DFT results

formula, space group, case, theory, volume [Å³ per atom]
ScTlF6, R-3, -, PBEsol, 16.4
Hg4CdZnS2Se4, Cm, +4.5% biaxial strain in the (100) plane, Stillinger-Weber (force field), 27.4
PtGaAlCu6O8, F-43m, -, MACE-MPA-0 (machine-learned potential), 12.8
SnHgNa2S2Te2, Fmm2, +1% uniaxial strain along [001], PBEsol, 32.0
Ti6ZrHfN8, Fmmm, -, SevenNet-0 (machine-learned potential), 10.3
CoZrSi, Pnma, -, PBEsol, 14.4
Pd8Hf, I4/mmm, -, r²SCAN+rVV10, 15.1
ZnNaCs2F6, Fm-3m, +0.5% biaxial strain in the (111) plane, HSE06, 17.1
AlMo5, Cmmm, -, r2SCAN, 15.5
NiAg3O6, Cmmm, -, r²SCAN+rVV10, 12.2
Ni15CoFe4, P4/mmm, -, SevenNet-l3i5 (machine-learned potential), 11.0
AlGaInAs3, P3m1, -, r2SCAN, 24.7
ordered In0.75Ga0.25As, Amm2, +3% biaxial strain in the (001) plane, r²SCAN50, 28.3
ScCaSb2, I4/mmm, +2.4% biaxial strain in the (001) plane, HSE06, 29.5
ordered Mg0.375Hg0.625S, R3m, at 2 GPa, PET-OMAD-S (machine-learned potential), 23.4
V2Mn2C3, C2/m, -, r2SCAN, 10.0